Task: estimate the r2SCAN result for substitutional Ba on the Hf site neighboring substitutional W on the Hf site (Ba_{Hf}–W_{Hf}) in monoclinic HfO2.
Answer: binding energy (positive if they attract) (Ba_Hf(-1) + W_Hf(+2) → Ba_Hf–W_Hf(+1)) 0.89 eV, binding energy (positive if they attract) (Ba_Hf(-2) + W_Hf(+2) → Ba_Hf–W_Hf(0)) 1.34 eV, binding energy (positive if they attract) (Ba_Hf(-2) + W_Hf(+1) → Ba_Hf–W_Hf(-1)) 0.78 eV and binding energy (positive if they attract) (Ba_Hf(-2) + W_Hf(0) → Ba_Hf–W_Hf(-2)) 0.22 eV